Calculated properties

Calculations on Mo1 Pt3 in P4/mmm with r2SCAN+SOC yield an electronic DOS in a window of about ±0.4 eV centered on the Fermi energy of 0.799 states/eV per atom.